Calculated properties

Compound; Case; Functional; Remark; Energy relative to the wz film [meV per formula unit]
(Mg, Hf) co-doped layered hexagonal AlN with 16.7% Mg and 16.7% Hf on the cation sites, layers held flat; epitaxially strained to the (0001) plane of the wurtzite phase at 0% biaxial strain, single Al32Mg8Hf8N48 SQS; r2SCAN meta-GGA; not checked against measurements; 262.9
(Mg, Zr) co-doped layered hexagonal AlN with 16.7% Mg and 16.7% Zr on the cation sites, layers held flat; epitaxially strained to the (0001) plane of the wurtzite phase at +2% biaxial strain, single Al32Mg8Zr8N48 SQS; r2SCAN meta-GGA; not checked against measurements; 148.2
(Zn, Zr) co-doped layered hexagonal AlN with 8.33% Zn and 8.33% Zr on the cation sites, layers held flat; epitaxially strained to the (0001) plane of the wurtzite phase at 0% biaxial strain, single Al40Zn4Zr4N48 SQS; DFT-LDA; not checked against measurements; 328.2
Gd-doped layered hexagonal GaN (33.3% of cation sites, layers held flat); epitaxially strained to the (0001) plane of the wurtzite phase at 0% biaxial strain, single Ga32Gd16N48 SQS; DFT (PBEsol); not checked against measurements; 330.9
(Mg, Hf) co-doped layered hexagonal AlN with 8.33% Mg and 8.33% Hf on the cation sites, layers held flat; epitaxially strained to the (0001) plane of the wurtzite phase at +1% biaxial strain, single Al40Mg4Hf4N48 SQS; r2SCAN meta-GGA; not checked against measurements; 261.8